With r2SCAN meta-GGA, we obtain for Al<sub>3</sub>TeS<sub>2</sub> in No. 8 a formation enthalpy of -0.82 eV atom⁻¹.
Calculations on the RuMg<sub>8</sub>Cu<sub>16</sub>Si<sub>7</sub>Se<sub>24</sub>S<sub>8</sub> (11-1) surface in No. 8 with r2SCAN meta-GGA yield a surface energy γ of 0.53 J/m2.
Calculations on the (201) surface of Zr10C9 in C2/c with r2SCAN meta-GGA yield a work function φ of 3.57 eV.
Calculations on LiVO2 in C2/m with r²SCAN+U yield a largest local moment of 1.48 μ_B, a magnetic polarization J of 0.00 T and a FM stabilisation energy against the most favourable competing order of -57 meV per magnetic atom.
With r2SCAN meta-GGA, we obtain for PdNi<sub>2</sub>Co<sub>3</sub> in No. 12 a D<sub>calc</sub> of 9.68 g/cm3, an energy above the convex hull of competing phases of 42 meV/atom, a cohesion energy of 4.58 eV atom⁻¹ and a Fermi-level density of states of 0.73 per eV per atom.
Calculations on SrSiO<sub>3</sub> in No. 63 with r²SCAN+rVV10 yield a formation enthalpy of -3.31 eV atom⁻¹. When SrSiO3 (C2/c) is measured, the formation enthalpy is -389.8 kcal/mol (298 K).
Calculations on CuY<sub>3</sub>O<sub>6</sub> in No. 2 with r²SCAN+U+rVV10 yield an atomic volume of 12.8 Å³ per atom.
With r2SCAN meta-GGA, we obtain for the AuIrZr (100) surface in No. 63 a surface energy γ of 1.41 J/m2.
Calculations on interstitial He in CaTa2O6 in P-31m with r2SCAN meta-GGA (remark: in a cell of 18 atoms) yield a He binding energy (one added atom) of -0.50 eV and a change in cell volume induced by one extra helium atom of 13.5 Å³.
With r2SCAN meta-GGA, we obtain for InSb<sub>3</sub>P<sub>6</sub>O<sub>24</sub> in No. 7 a position of the hole polaron level relative to the valence band edge of 2.67 eV and a self-trapped hole (STH) binding energy of 1.13 eV.
With r2SCAN meta-GGA, we obtain for Bi2Be2SiO7 in P-421m an ε<sub>∞</sub> (r2SCAN) of 4.58.
With r2SCAN meta-GGA, we obtain for the (114) surface of SrB2C2 in I4/mcm a surface energy γ of 1.48 J/m2.
With r2SCAN meta-GGA, we obtain for V<sub>5</sub>B<sub>6</sub> in No. 141 an atomic volume of 8.6 Å³ per atom.
Calculations on the (10-14) surface of CaPoO3 in R3c with r2SCAN meta-GGA yield a surface energy γ of 0.70 J/m2.
With r2SCAN meta-GGA, we obtain for the WTaY<sub>5</sub>O<sub>12</sub> (001) surface in No. 5 (remark: may be polar) a surface energy γ of 1.43 J/m2.
With r2SCAN meta-GGA, we obtain for Hg<sub>2</sub>Ta<sub>3</sub>Sc<sub>2</sub>C<sub>4</sub> in No. 194 a D<sub>calc</sub> of 11.57 g/cm3, an energy above the convex hull of competing phases of 37 meV/atom, a cohesion energy of 6.41 eV atom⁻¹ and a Fermi-level density of states of 0.41 per eV per atom.
Calculations on the (31-2) surface of BaBi2S4 in C2/c with r2SCAN meta-GGA yield a surface energy γ of 0.18 J/m2.
With r2SCAN meta-GGA, we obtain for Ni<sub>10</sub>MoB<sub>3</sub> in No. 225 a computed band gap of 0.00 eV.
With r2SCAN meta-GGA, we obtain for TiPb<sub>3</sub>O<sub>5</sub> in No. 26 a high-frequency relative permittivity of 5.79, a frequency of the lowest-lying optic mode at the zone centre of 29 cm⁻¹ and a highest phonon frequency at Γ with the non-analytical term correction of 799 cm⁻¹.
Calculations on Mn4Ni7Sn6 in Im-3m with r2SCAN meta-GGA yield a D<sub>calc</sub> of 8.25 g/cm3, an energy above the convex hull of competing phases of 132 meV/atom, a cohesion energy of 3.91 eV atom⁻¹ and a Fermi-level density of states of 0.35 per eV per atom.
With r²SCAN+rVV10, we obtain for the BaGe<sub>3</sub> (10-12) surface in No. 194 a surface energy γ of 0.54 J/m2.
Calculations on the Ag<sub>3</sub>Y<sub>3</sub>Ba<sub>2</sub>NaTe<sub>9</sub> (130) surface in No. 63 with DFT (PBEsol) yield a surface energy γ of 0.39 J/m2.
Calculations on TlSbSi<sub>2</sub>Se<sub>6</sub> in No. 15 with r²SCAN+rVV10 yield a computed band gap of 1.68 eV.
With DFT (PBEsol), we obtain for V<sub>3</sub>Ti<sub>2</sub>LiO<sub>12</sub> in No. 63 a magnetic moment per atom of 0.00 μ_B/atom.
With r2SCAN meta-GGA, we obtain for V<sub>2</sub>O<sub>4</sub>B in No. 62 a magnetic moment per atom of 0.00 μ_B/atom.
Calculations on Lu<sub>3</sub>La<sub>2</sub>Na in No. 164 with r2SCAN meta-GGA yield a D<sub>calc</sub> of 6.91 g/cm3, an energy above the convex hull of competing phases of 83 meV/atom, a cohesion energy of 3.57 eV atom⁻¹ and a Fermi-level density of states of 0.96 per eV per atom.
With DFT-LDA, we obtain for V<sub>8</sub>Sc<sub>12</sub>C<sub>19</sub> in No. 166 a D<sub>calc</sub> of 4.63 g/cm3, an energy above the convex hull of competing phases of 21 meV/atom and a Fermi-level density of states of 0.31 per eV per atom.
With r2SCAN meta-GGA, we obtain for AgTeO<sub>3</sub> in No. 11 an atomic volume of 13.8 Å³ per atom.
Calculations on SnAl<sub>2</sub>InAu<sub>2</sub> in No. 36 with r2SCAN meta-GGA yield a compression modulus of 93 GPa.
Calculations on the In<sub>5</sub>Rh<sub>4</sub>Li (100) surface in No. 12 with r²SCAN+rVV10 yield a surface energy γ of 1.25 J/m2.
Calculations on C on N's site in KP4N7 in Pnma with r2SCAN meta-GGA yield an acceptor-related photoluminescence bandwidth (room temperature) of 0.73 eV.
Calculations on the NbRbO<sub>3</sub> (210) surface in No. 99 with r2SCAN meta-GGA yield a surface energy γ of 0.79 J/m2.